## Sr3Pd4Ga4 (I-43m)
r2SCAN results
ε<sub>1</sub> at 633 nm: -7.8
optical dielectric constant (imaginary part, 633 nm): 7.7

## ZnGa<sub>2</sub>Al<sub>4</sub> (R-3m)
r2SCAN results
ε<sub>1</sub> at 633 nm: -59
optical dielectric constant (imaginary part, 633 nm): 27

## SrCa<sub>2</sub>P (R-3m)
r²SCAN+rVV10 results
ε<sub>1</sub> at 633 nm: -1.1
optical dielectric constant (imaginary part, 633 nm): 4.4

## YRhGe (Cmcm)
r2SCAN results
ε<sub>1</sub> at 633 nm: 2.0
optical dielectric constant (imaginary part, 633 nm): 26

## La<sub>6</sub>Sn<sub>2</sub>CN (Fm-3m)
r2SCAN results
ε<sub>1</sub> at 633 nm: 6.8
optical dielectric constant (imaginary part, 633 nm): 13

## Sc<sub>2</sub>AgGa<sub>2</sub> (C2/m)
r2SCAN results
ε<sub>1</sub> at 633 nm: -1.5
optical dielectric constant (imaginary part, 633 nm): 14

## Ta5CuS (F-43m)
r2SCAN results
ε<sub>1</sub> at 633 nm: 5.4
optical dielectric constant (imaginary part, 633 nm): 23

## NaTl (Fd-3m)
r2SCAN results
ε<sub>1</sub> at 633 nm: -20
optical dielectric constant (imaginary part, 633 nm): 26

## TiPd2 (I4/mmm)
r2SCAN results
ε<sub>1</sub> at 633 nm: 15
optical dielectric constant (imaginary part, 633 nm): 21

## La<sub>3</sub>Y<sub>5</sub>S<sub>8</sub> (R-3m)
r2SCAN results
ε<sub>1</sub> at 633 nm: -5.0
optical dielectric constant (imaginary part, 633 nm): 2.4

## SrMgPt2Ge2 (P-3m1)
r2SCAN results
ε<sub>1</sub> at 633 nm: -3.9
optical dielectric constant (imaginary part, 633 nm): 8.2

## Tl<sub>3</sub>Pb<sub>4</sub> (I4/mmm)
r2SCAN results
ε<sub>1</sub> at 633 nm: -15
optical dielectric constant (imaginary part, 633 nm): 28

## MgAg<sub>4</sub>Ga<sub>4</sub> (C2/m)
r2SCAN results
ε<sub>1</sub> at 633 nm: -22
optical dielectric constant (imaginary part, 633 nm): 16

## LuPd2Si (Pnma)
r2SCAN results
ε<sub>1</sub> at 633 nm: 4.0
optical dielectric constant (imaginary part, 633 nm): 21

## Sc<sub>2</sub>Pd<sub>5</sub>Cu (Pbam)
r2SCAN results
ε<sub>1</sub> at 633 nm: 21
optical dielectric constant (imaginary part, 633 nm): 32

## Ta<sub>3</sub>NiB<sub>7</sub> (Cmcm)
r2SCAN results
ε<sub>1</sub> at 633 nm: 1.7
optical dielectric constant (imaginary part, 633 nm): 26

## BaIn<sub>2</sub>Sn<sub>8</sub> (C2/m)
r2SCAN results
ε<sub>1</sub> at 633 nm: -17
optical dielectric constant (imaginary part, 633 nm): 29

## Ta<sub>3</sub>AsSe<sub>3</sub> (P6<sub>3</sub>/m)
r2SCAN results
ε<sub>1</sub> at 633 nm: 6.9
optical dielectric constant (imaginary part, 633 nm): 14

## CaIn<sub>2</sub>Sn<sub>6</sub> (C2/m)
r2SCAN results
ε<sub>1</sub> at 633 nm: -30
optical dielectric constant (imaginary part, 633 nm): 28

## ZrZn<sub>2</sub>Ga (P4/mmm)
r2SCAN results
ε<sub>1</sub> at 633 nm: 7.9
optical dielectric constant (imaginary part, 633 nm): 13

## ZnIn<sub>6</sub>Bi (C2/m)
r2SCAN results
ε<sub>1</sub> at 633 nm: -36
optical dielectric constant (imaginary part, 633 nm): 26

## LaZrTi (P4/nmm)
r2SCAN results
ε<sub>1</sub> at 633 nm: -11
optical dielectric constant (imaginary part, 633 nm): 25

## Sr4TlSb3O (I4/mcm)
r²SCAN+rVV10 results
ε<sub>1</sub> at 633 nm: 6.9
optical dielectric constant (imaginary part, 633 nm): 14

## Mg<sub>6</sub>ZnIn (P-6m2)
r2SCAN results
ε<sub>1</sub> at 633 nm: -33
optical dielectric constant (imaginary part, 633 nm): 20